First-principles data

formula, symmetry, system, theory, remark, net spin on all the Li atoms [electrons], net spin on all the Mg atoms [electrons], net spin on all the O atoms [electrons], net spin on all the Si atoms [electrons]
alpha-quartz SiO₂, P3₂21, "Li–Mg complex (Liᵢ–Mg_Si), charge state +1, total spin 1, approximate point group C2", DD-PBE0 on HSE06 geometries, the ground state is unsure, 0.00, 0.00, 2.02, -0.02